At the LAK on r2SCAN geometries level, an O atom (bonded to 4 Ga; to 3 Ga without the defect; 3.09 Å from the defect) at interstitial H (charge -1; as a hydroxyl; nearest metals Ga at 2.6 Å, Ga at 2.6 Å, Ga at 2.8 Å, Ga at 2.8 Å and Ga at 2.9 Å) in a-Ga2O3 (remark: such values missed their lab check; a learned potential made the glass; metals trap two of the electrons, and in HSE06 such forms are almost never as stable as charge +1; the sign means little, as η is near 1) shows an oxygen-17 quadrupolar coupling C_Q of -1.87 MHz.
At the r²SCAN level, an O atom (bonded to 1 In and 2 Ga; 3.60 Å from the defect) at interstitial H (charge -1; as H on metal; nearest metals Zn at 1.6 Å, Zn at 2.0 Å, Ga at 2.5 Å, In at 3.2 Å and In at 3.2 Å) in In-Ga-Zn oxide (amorphous, 4:2:3 metal atomic ratio) (remark: such values missed their lab check; a learned potential made the glass; usually not the lowest form at this charge) shows an oxygen-17 quadrupolar coupling C_Q of -4.92 MHz and an asymmetry ηQ of the quadrupole coupling tensor of 0.65.
According to r²SCAN, an O atom (bonded to 1 In and 3 Zn; 2.97 Å from the defect) at an O vacancy (charge +2; the missing O was bonded to 1 In, 1 Ga and 1 Zn; nearest metals In at 2.2 Å, Zn at 2.2 Å, Ga at 2.8 Å, Zn at 3.1 Å and In at 3.5 Å) in amorphous InGaZnO4 of low density (5.24 g/cm³) (remark: such values missed their lab check; a learned potential made the glass; includes a lasting rearrangement of the glass) has an oxygen-17 quadrupolar coupling C_Q of 3.09 MHz and an asymmetry ηQ of the quadrupole coupling tensor of 0.65.
At the r²SCAN level, an O atom (bonded to 2 In, 1 Ga and 1 Zn; to 1 In, 1 Ga and 1 Zn without the defect; 3.44 Å from the defect) at interstitial H (charge -1; as a hydroxyl; nearest metals Ga at 2.4 Å, Zn at 2.5 Å, In at 3.1 Å, Ga at 3.4 Å and Zn at 3.7 Å) in In-Ga-Zn oxide (amorphous, 1:3:2 metal atomic ratio) (remark: such values missed their lab check; a learned potential made the glass; it may ionize in a larger cell; metals trap two of the electrons, and in HSE06 such forms are almost never as stable as charge +1) shows an oxygen-17 quadrupolar coupling C_Q of -1.92 MHz and an asymmetry ηQ of the quadrupole coupling tensor of 0.61.
According to LAK on r2SCAN geometries, an O atom (bonded to 3 In and 1 Ga at 1.86 to 2.46 Å) in In-Ga-Zn oxide (amorphous, 5:1:3 metal atomic ratio) (defect-free, melt-quenched sample 4) (remark: such values missed their lab check; a learned potential made the glass) has an oxygen-17 quadrupolar coupling C_Q of 2.96 MHz.
According to r²SCAN, an O atom (neighbours Zn at 1.98 Å (which has 4 O), Zn at 1.99 Å (4 O), In at 2.19 Å (5 O), In at 2.40 Å (6 O); 2.53 Å from the defect) at interstitial H (charge -1; as H on metal; nearest metals In at 1.8 Å, In at 2.0 Å, Zn at 3.0 Å, Zn at 3.0 Å and Zn at 3.2 Å) in In-Ga-Zn oxide (amorphous, 1:1:4 metal atomic ratio) (remark: such values missed their lab check; a learned potential made the glass; usually not the lowest form at this charge; includes a lasting rearrangement of the glass; the sign means little, as η is near 1) has an oxygen-17 quadrupolar coupling C_Q of 2.69 MHz and an asymmetry ηQ of the quadrupole coupling tensor of 0.82.
At the r²SCAN level, an O atom (bonded to 3 In and 1 Ga at 1.82 to 2.35 Å) in In-Ga-Zn oxide (amorphous, 2:1:1 metal atomic ratio) (defect-free, melt-quenched sample 4) (remark: such values missed their lab check; a learned potential made the glass) shows an oxygen-17 quadrupolar coupling C_Q of -3.40 MHz and an asymmetry ηQ of the quadrupole coupling tensor of 0.63.
According to r²SCAN, an O atom (bonded to 4 Zn at 1.90 to 2.06 Å) in amorphous Ga-Zn mixed oxide with a molar Ga-to-Zn ratio of 1:5 (defect-free, melt-quenched sample 1) (remark: such values missed their lab check; a learned potential made the glass; the sign means little, as η is near 1) has an oxygen-17 quadrupolar coupling C_Q of 0.49 MHz and an asymmetry ηQ of the quadrupole coupling tensor of 0.95.